Simulation summary

When a surface Ru atom (bonded to O and 9 Ru, and to Cl of the adsorbate; 1.1 Å below the adsorbate-free surface's top heavy atom; one of 2 alike) beside reacted MoCl5 (split into Cl4Mo (on Ru) and Cl (on Ru)) on Ru(0001) with one hcp-bound O atom per four top-layer Ru atoms (2×2 periodicity) (θ = 0.99 nm⁻²) is calculated with r2SCAN on r2SCAN+rVV10 geometries (remark: other products may be lower), the Bader charge of Ru (ground state) is 0.34 e and the Bader charge of Ru (with the core hole, counting its charge) is 0.01 e.